| Crystal | Space group | Functional | Calculated band gap [eV] | measured |
|---|---|---|---|---|
| Li₂O | Fm-3m | HSE06 | 6.60 | band gap 8.0 eV (single crystal) |
| Mg₂GeSiN₄ | I-4 | GW (G0W0@r2SCAN) | 5.08 | - |